Task: estimate the HSE06 hybrid DFT result for a (100)-oriented AlTi2 surface (Pnma) (10.2 Å thick layer).
Answer: DOS within ~0.2 eV of EF 0.543 states/eV per atom

Task: estimate the HISS result for a (10-10)-oriented MnSrCs2Br6 surface (P-3m1) (20.0 Å thick layer).
Answer: maximum spin magnetic moment on a single atom 4.710 μB

Task: estimate the HSE06 hybrid DFT result for HfZr5P2As2 (Cm).
Answer: calculated bandgap energy 0.00 eV

Q: What does r²SCAN+D3(BJ) give for a two-dimensional crystal of GaAgP2S6 (C2) (2 monolayers)?
A: The electron affinity (EA) is 4.44 eV.